We ran r²SCAN on monoclinic Y3Ru2Ga4 (C2/m) and found that its free-carrier plasma frequency is 2.51 eV, its root mean square (RMS) electron velocity on the Fermi surface is 3.11 ×10⁵ m/s, its interconnect figure of merit ρλ is 26.3 ×10⁻¹⁶ Ω m², its ωp,min is 2.03 eV, its ħω_p (max) is 2.84 eV and its resistivity–mean free path product along the best axis is 22.2 ×10⁻¹⁶ Ω m². When hexagonal LaAlBi2 (P6/mmm) is calculated with r2SCAN+rVV10, the free-carrier plasma frequency is 2.94 eV, the root mean square (RMS) electron velocity on the Fermi surface is 6.20 ×10⁵ m/s, the interconnect figure of merit ρλ is 39.2 ×10⁻¹⁶ Ω m², the ωp,min is 1.95 eV, the ħω_p (max) is 4.29 eV and the resistivity–mean free path product along the best axis is 20.1 ×10⁻¹⁶ Ω m². We ran r²SCAN on orthorhombic WCr3B4 (Imm2) and found that its free-carrier plasma frequency is 2.19 eV, its root mean square (RMS) electron velocity on the Fermi surface is 2.26 ×10⁵ m/s, its interconnect figure of merit ρλ is 25.8 ×10⁻¹⁶ Ω m², its ωp,min is 2.11 eV, its ħω_p (max) is 2.27 eV and its resistivity–mean free path product along the best axis is 24.1 ×10⁻¹⁶ Ω m². When Zr2CrFe3 (P63/mmc) is calculated with r²SCAN, the free-carrier plasma frequency is 1.86 eV, the root mean square (RMS) electron velocity on the Fermi surface is 1.55 ×10⁵ m/s, the interconnect figure of merit ρλ is 24.7 ×10⁻¹⁶ Ω m², the ωp,min is 1.44 eV, the ħω_p (max) is 2.04 eV and the resistivity–mean free path product along the best axis is 21.9 ×10⁻¹⁶ Ω m².